NiCuTe [F-43m] (at 5 GPa) was studied in PBEsol, where its mean density of states in a window of roughly ±0.2 eV centred on EF equals 0.473 states/eV per atom and its avg. Fermi velocity vF equals 6.476 10⁵ m/s. hexagonal Hf3W3Ge2Si [P-62m] (keeping the Ti3W3Ge2Si lattice) was studied in rMS-RPBEl, where its mean density of states in a window of roughly ±0.2 eV centred on EF equals 0.815 states/eV per atom. trigonal MoTaNb2C2 [P3m1] was studied in mBEEF, where its mean density of states in a window of roughly ±0.2 eV centred on EF equals 0.353 states/eV per atom. trigonal SrLaAu2P2 [P-3m1] ([11-20] axis strained by -3.6%, remaining dimensions unchanged) was studied in optB88-vdW, where its mean density of states in a window of roughly ±0.2 eV centred on EF equals 0.363 states/eV per atom. Within r2SCAN+D3(BJ)-ATM, hexagonal BaCdCu [P-6m2] is found to have a mean density of states in a window of roughly ±0.2 eV centred on EF of 0.668 states/eV per atom, an avg. Fermi velocity vF of 5.368 10⁵ m/s, a polarization-averaged intraband plasma energy of 4.740 eV, an intraband plasma energy for polarisation parallel to the basal plane of 5.126 eV, a bare c-axis plasma frequency ωp,c of 3.854 eV and a direction-averaged ρλ of 14.92 10⁻¹⁶ Ω m². tetragonal NbMoCu6 [P4/mmm] was studied in LDA, where its mean density of states in a window of roughly ±0.2 eV centred on EF equals 0.446 states/eV per atom. Within PBEsol, rhombohedral NiB4 [R-3m] is found to have a mean density of states in a window of roughly ±0.2 eV centred on EF of 0.176 states/eV per atom, a polycrystalline shear modulus in the Voigt-Reuss-Hill approximation of 164.0 GPa, an E_VRH of 407.2 GPa, a second-order elastic constant C11 of 401.9 GPa, a second-order elastic constant C12 of 137.6 GPa and a second-order elastic constant C13 of 189.4 GPa. orthorhombic PtIr [Pmmn] was studied in rMS-RPBEl, where its mean density of states in a window of roughly ±0.2 eV centred on EF equals 1.072 states/eV per atom and its avg. Fermi velocity vF equals 4.189 10⁵ m/s. tetragonal BaMgGa [P4/nmm] was studied in AM05, where its mean density of states in a window of roughly ±0.2 eV centred on EF equals 0.757 states/eV per atom. Within OFR2, PtAl5 [P-3m1] (on the lattice of NiAl5) is found to have a mean density of states in a window of roughly ±0.2 eV centred on EF of 0.363 states/eV per atom. tetragonal Cu4Si [I4/m] ([001] axis strained by +2.25%, remaining dimensions unchanged) was studied in OFR2, where its mean density of states in a window of roughly ±0.2 eV centred on EF equals 0.266 states/eV per atom, its ΔE vs. the undeformed cell equals 3.421 meV per atom and its uniaxial stress σ (positive in tension) equals 4.466 GPa. tetragonal Nb2Pt [I4/mcm] (+1.6% equibiaxial strain in (001)) was studied in LDA, where its mean density of states in a window of roughly ±0.2 eV centred on EF equals 0.982 states/eV per atom.